HSE06 hybrid DFT predicts that BaLa2ZnTe5 (space group I4/mcm) has a net magnetic moment of 0.00 μB/atom.

r2SCAN+D4 gives GeTe₂ (space group P4₂/nmc) a net magnetic moment of 0.00 μB/atom.

r2SCAN meta-GGA predicts that Nb₃BaO₆ (space group P6₃22) has a net magnetic moment of 0.00 μB/atom.

r2SCAN meta-GGA predicts that Ti₂₃PdBa₆O₅₄ (space group Pm) has a net magnetic moment of 0.00 μB/atom.

r2SCAN+rVV10 gives LiGa2AsS2 (space group I-4m2) a net magnetic moment of 0.00 μB/atom.

r2SCAN meta-GGA gives Zr₂ThO₆ (space group C2/m) a net magnetic moment of 0.00 μB/atom.

r2SCAN meta-GGA gives monoclinic MoO₂ a net magnetic moment of 0.00 μB/atom.

r2SCAN meta-GGA gives CuNiCe (space group Pnma) a net magnetic moment of 0.19 μB/atom.

HSE06 hybrid DFT predicts that CaB₂C₂ (space group P4/mbm) has a net magnetic moment of 0.00 μB/atom.

GGA-PBEsol predicts that Ta₂BC (space group Cmcm) has a net magnetic moment of 0.00 μB/atom.

r2SCAN+D4 predicts that LiB22N22 (space group C2/m) (remark: the magnetic order is undecided) has a net magnetic moment of 0.02 μB/atom.

r2SCAN meta-GGA predicts that Pd₁₅Se₂ (space group P4mm) (remark: the magnetic order is undecided) has a net magnetic moment of 0.21 μB/atom.

r2SCAN+rVV10 predicts that La₂TlKSe₄ (space group R3̄m) has a net magnetic moment of 0.00 μB/atom.

HSE06 hybrid DFT predicts that Ir₂Al₂BaO₇ (space group P6₃/m) has a net magnetic moment of 0.00 μB/atom.

r2SCAN+rVV10 gives Cs3HgCl5 (space group I4/mcm) a net magnetic moment of 0.00 μB/atom.

r2SCAN meta-GGA gives Zn₃Ni (space group P6₃/mmc) a net magnetic moment of 0.00 μB/atom.